Simulation summary

formula & system & functional & remark & result \\
\hline
In-Ga-Zn oxide (amorphous, 3:2:1 metal atomic ratio) & Ga atom (bonded to 4 O; 3.36 Å from the defect) at an O vacancy (charge +2; the missing O was bonded to 3 In; nearest metals In at 2.0 Å, In at 2.3 Å, In at 2.4 Å, Ga at 3.1 Å and Ga at 3.4 Å) & DFT-r2SCAN & such values missed their lab check; a learned potential made the glass; the sign means little, as η is near 1 & ⁷¹Ga C_Q 9.4 MHz; EFG asymmetry parameter η 0.94 \\
amorphous In-Ga-Zn oxide (In:Ga:Zn = 1:2:1) & Ga atom (bonded to 4 O; 2.22 Å from the defect) at interstitial H (charge -1; as a hydroxyl; nearest metals Ga at 2.2 Å, Zn at 2.4 Å, Zn at 2.5 Å, Ga at 2.5 Å and Zn at 2.6 Å) & LAK on r2SCAN geometries & such values missed their lab check; a learned potential made the glass; metals trap two of the electrons, and in HSE06 such forms are almost never as stable as charge +1; includes a lasting rearrangement of the glass & ⁷¹Ga C_Q 9.6 MHz \\
amorphous In-Ga-Zn oxide (In:Ga:Zn = 5:1:6) & Ga atom (bonded to 5 O; 3.58 Å from the defect) at an O vacancy with one H 2.5 Å away (charge -1; as H on metal; the missing O was bonded to 3 In; the metals nearest to the vacant site are In at 1.9 Å, In at 2.2 Å, In at 2.4 Å, In at 2.5 Å and Ga at 3.6 Å) & DFT-r2SCAN & such values missed their lab check; a learned potential made the glass; it may ionize in a larger cell; metals trap two of the electrons, and in HSE06 such forms are almost never as stable as charge +1; includes a lasting rearrangement of the glass & ⁷¹Ga C_Q -25.4 MHz; EFG asymmetry parameter η 0.30 \\
In-Ga-Zn oxide (amorphous, 1:4:1 metal atomic ratio) & Ga atom (bonded to 4 O; 2.76 Å from the defect) at an O vacancy (charge +2; the missing O was bonded to 2 Ga and 1 Zn; nearest metals Ga at 2.1 Å, Ga at 2.4 Å, Ga at 2.8 Å, Ga at 3.0 Å and Zn at 3.2 Å) & LAK on r2SCAN geometries & such values missed their lab check; a learned potential made the glass & ⁷¹Ga C_Q 13.7 MHz \\
In-Ga-Zn oxide (amorphous, 2:3:1 metal atomic ratio) & Ga atom (neighbours O at 1.82, 1.89 and 1.91 Å; H at 1.57 Å; nearest metal In at 2.96 Å; 1.57 Å from the defect) at an O vacancy holding one H (charge -1; as H on metal; the missing O was bonded to 2 In, 1 Ga and 1 Zn; nearest metals In at 2.1 Å, Zn at 2.1 Å, Ga at 2.3 Å, In at 2.9 Å and Ga at 3.4 Å) & LAK on r2SCAN geometries & such values missed their lab check; a learned potential made the glass; it may ionize in a larger cell; metals trap two of the electrons, and in HSE06 such forms are almost never as stable as charge +1 & ⁷¹Ga C_Q 23.3 MHz; EFG asymmetry parameter η 0.62 \\
amorphous In-Ga-Zn oxide (In:Ga:Zn = 1:1:4) & Ga atom (bonded to 4 O; to 5 O without the defect; 2.32 Å from the defect) at an O vacancy (charge +2; the missing O was bonded to 1 In, 1 Ga and 2 Zn; nearest metals Zn at 2.1 Å, Zn at 2.3 Å, Ga at 2.3 Å, In at 2.6 Å and Ga at 2.9 Å) & DFT-r2SCAN & such values missed their lab check; a learned potential made the glass & ⁷¹Ga C_Q -13.4 MHz; EFG asymmetry parameter η 0.51 \\
amorphous Ga-Zn oxide (Ga:Zn = 5:1) & Ga atom (bonded to 5 O; 3.07 Å from the defect) at interstitial H (charge +1; as a hydroxyl; nearest metals Ga at 2.4 Å, Ga at 2.4 Å, Ga at 2.8 Å, Ga at 3.0 Å and Ga at 3.1 Å) & DFT-r2SCAN & such values missed their lab check; a learned potential made the glass & ⁷¹Ga C_Q 8.9 MHz; EFG asymmetry parameter η 0.70 \\
amorphous Ga-Zn oxide (Ga:Zn = 1:1) & Ga atom (bonded to 4 O; 2.71 Å from the defect) at interstitial H (charge +1; as a hydroxyl; nearest metals Zn at 2.4 Å, Zn at 2.4 Å, Zn at 2.6 Å, Ga at 2.7 Å and Zn at 2.7 Å) & DFT-r2SCAN & such values missed their lab check; a learned potential made the glass; includes a lasting rearrangement of the glass & ⁷¹Ga C_Q 9.4 MHz; EFG asymmetry parameter η 0.88 \\
amorphous oxide of In and Ga in the atomic ratio 1:5 & Ga atom (bonded to 4 O; 3.93 Å from the defect) at an O vacancy holding one H (charge -1; as H on metal; the missing O was bonded to 1 In and 2 Ga; nearest metals In at 1.9 Å, Ga at 2.0 Å, Ga at 2.8 Å, Ga at 3.5 Å and Ga at 3.6 Å) & DFT-r2SCAN & such values missed their lab check; a learned potential made the glass; it may ionize in a larger cell; metals trap two of the electrons, and in HSE06 such forms are almost never as stable as charge +1 & ⁷¹Ga C_Q -15.7 MHz; EFG asymmetry parameter η 0.62 \\
amorphous In-Ga-Zn oxide (In:Ga:Zn = 2:1:1) & Ga atom (with a share of the trapped electrons; neighbours O at 1.88, 1.92 and 1.99 Å; nearest metal Zn at 2.55 Å; 1.58 Å from the defect) at an O vacancy with one H 3.1 Å away (charge -1; as H on metal; the missing O was bonded to 1 Ga and 2 Zn; the metals nearest to the vacant site are Zn at 1.6 Å, Ga at 1.6 Å, Zn at 2.2 Å, Zn at 2.6 Å and In at 3.3 Å) & LAK on r2SCAN geometries & such values missed their lab check; a learned potential made the glass; the structure isn't a minimum in HSE06; it may ionize in a larger cell; metals trap two of the electrons, and in HSE06 such forms are almost never as stable as charge +1 & ⁷¹Ga C_Q -20.8 MHz; EFG asymmetry parameter η 0.77 \\
amorphous Ga-Zn oxide (Ga:Zn = 2:1) & Ga atom (bonded to 4 O at 1.82 to 1.88 Å) (the lower in coupling of 2 such), defect-free, quenched sample 6 & r2SCAN with semicore states & such values missed their lab check; a learned potential made the glass & ⁷¹Ga C_Q -7.5 MHz \\
amorphous In-Ga oxide (In:Ga = 1:1) & Ga atom (bonded to 4 O at 1.84 to 1.95 Å), defect-free, quenched sample 7 & r2SCAN with semicore states & such values missed their lab check; a learned potential made the glass & ⁷¹Ga C_Q 18.4 MHz \\
In-Ga-Zn oxide (amorphous, 2:1:3 metal atomic ratio) & Ga atom (bonded to 5 O at 1.83 to 2.13 Å), defect-free, quenched sample 6 & LAK on r2SCAN geometries & such values missed their lab check; a learned potential made the glass & ⁷¹Ga C_Q -22.6 MHz \\
amorphous Ga2O3 & Ga atom (bonded to 4 O and 1 H; to 4 O without the defect; 1.76 Å from the defect) at an O vacancy holding two H (charge +2; as one H on metal and a hydroxyl; the missing O was bonded to 3 Ga; nearest metals Ga at 1.8 Å, Ga at 1.8 Å, Ga at 2.3 Å, Ga at 2.9 Å and Ga at 3.3 Å) & HSE06 on r2SCAN geometries & such values missed their lab check; a learned potential made the glass & ⁷¹Ga C_Q -19.2 MHz \\
In-Ga-Zn oxide (amorphous, 10:1:1 metal atomic ratio) & Ga atom (bonded to 5 O; 3.88 Å from the defect) at interstitial H (charge +1; as a hydroxyl; nearest metals Zn at 2.5 Å, In at 2.7 Å, In at 2.8 Å, In at 2.8 Å and In at 3.4 Å) & DFT-r2SCAN & such values missed their lab check; a learned potential made the glass & ⁷¹Ga C_Q 24.2 MHz; EFG asymmetry parameter η 0.12 \\
amorphous In-Ga oxide (In:Ga = 1:2) & Ga atom (bonded to 4 O; 2.30 Å from the defect) at an O vacancy holding two H (charge 0; as two H on metals; the missing O was bonded to 2 In and 1 Ga; nearest metals Ga at 1.9 Å, Ga at 2.7 Å, In at 2.9 Å, Ga at 3.2 Å and In at 3.3 Å) & HSE06 on r2SCAN geometries & such values missed their lab check; a learned potential made the glass & ⁷¹Ga C_Q 21.4 MHz \\